Simulation summary

At the HISS level, Cu2CdSiS3Se [Cm] shows a conduction-band effective mass of 0.22 m0.
At the r2SCAN+D3(BJ) level, a freestanding sheet of ordered GaSe0.5S0.5 [R3m] (1 layer) shows a conduction-band effective mass of 0.46 m0.
At the r2SCAN level, Sb2WO6 [C2/m] shows a conduction-band effective mass of 0.97 m0.
According to PBEsol, RbMgAs [P4/nmm] has a conduction-band effective mass of 0.13 m0.